DFT results

- trigonal Co2 Fe1 (space group P-3m1, #164): DFT (r2SCAN) total magnetic moment per atom 2.22 μB per atom
- MnPd3Cu (space group C2/c): DFT (r2SCAN) total magnetic moment per atom 0.00 μB per atom
- monoclinic Mn5 O8 (space group C2/m, #12): r²SCAN+U total magnetic moment per atom 0.69 μB per atom
- ScPaBr6 (space group C2/m): r²SCAN+rVV10 total magnetic moment per atom 0.00 μB per atom
- rhombohedral Cr6 S8 U1 (space group R-3, #148): DFT (r2SCAN) total magnetic moment per atom 0.00 μB per atom
- hexagonal Ge1 Mn1 Pu1 (space group P6_3/mmc, #194): DFT (r2SCAN) total magnetic moment per atom 0.46 μB per atom
- monoclinic Gd8 O8 Pb3 (space group C2/m, #12): DFT (r2SCAN) total magnetic moment per atom 0.00 μB per atom
- tetragonal Co2 Rh1 Ta2 (space group P4/mbm, #127): DFT (r2SCAN) total magnetic moment per atom 0.00 μB per atom
- triclinic Cl8 Cs1 Hg2 V1 (space group P-1, #2): r²SCAN+rVV10 total magnetic moment per atom 0.00 μB per atom
- tetragonal Mn1 Zn8 (space group I4/mmm, #139): DFT (r2SCAN) total magnetic moment per atom 0.00 μB per atom
- orthorhombic Ag1 Ba4 Ga3 (space group Pmm2, #25): DFT (r2SCAN) total magnetic moment per atom 0.07 μB per atom
- monoclinic Au1 Sn2 Ti8 (space group C2/m, #12): DFT (r2SCAN) total magnetic moment per atom 0.00 μB per atom
- cubic Ag7 Mn1 (space group Fm-3m, #225): DFT (r2SCAN) total magnetic moment per atom 0.00 μB per atom
- cubic Cu1 Ga1 Mn1 Rh1 (space group F-43m, #216): DFT (r2SCAN) total magnetic moment per atom 0.00 μB per atom
- tetragonal Cr1 Fe1 Pt14 (space group P4/mmm, #123): DFT (r2SCAN) total magnetic moment per atom 0.00 μB per atom
- rhombohedral Fe2 Ni1 Y1 (space group R-3m, #166): DFT (r2SCAN) total magnetic moment per atom 1.27 μB per atom
- trigonal Al1 C1 Cr1 Mn1 (space group P-3m1, #164): DFT (r2SCAN) total magnetic moment per atom 0.65 μB per atom
- orthorhombic Fe1 P2 Ta1 (space group Pnma, #62): DFT (r2SCAN) total magnetic moment per atom 0.47 μB per atom
- HfMn (space group Fd-3m): DFT (r2SCAN) total magnetic moment per atom 0.01 μB per atom
- tetragonal Cu1 F4 Tl2 (space group I4/mmm, #139): r²SCAN+U total magnetic moment per atom 0.00 μB per atom
- orthorhombic La3 Mg2 Zn1 (space group Cmmm, #65): DFT (r2SCAN) total magnetic moment per atom 0.00 μB per atom
- tetragonal Al2 Mo1 Pt9 (space group P4/mmm, #123): DFT (r2SCAN) total magnetic moment per atom 0.00 μB per atom
- hexagonal Nb3 Pd1 S6 (space group P6_322, #182): DFT (r2SCAN) total magnetic moment per atom 0.00 μB per atom
- rhombohedral Np1 O4 Pu1 (space group R-3m, #166): r²SCAN+U total magnetic moment per atom 1.17 μB per atom